DFT results

## C2H6Zn (space group P21/c), at 2 GPa
HSE06+D3 results
calculated energy gap: 5.37 eV

## InAlTe2 (space group I-42d)
mBJ+SOC results
directional harmonic mean hole mass ⟨1/mh*⟩⁻¹: 0.577 m_e